Computed values

1. near-interface oxygen interstitial in SiO2/4H-SiC(11-20), d = 7.4 Å into 4H-SiC (interface 2), q = 0: 1 C + 1 Si bonded, q = -2: 4 Si bonded: HSE06 hybrid DFT (remark: one site in one model; a metastable level; this method missed its lab check) (-1/-2) charge transition level above the VBM of 4H-SiC 1.70 eV, E_CBM − ε(-1/-2) in 4H-SiC 1.44 eV, thermodynamic transition level ε(-1/-2) relative to the valence band maximum of amorphous SiO2 3.84 eV, trap depth below the conduction band of amorphous SiO2, -1/-2 transition 3.64 eV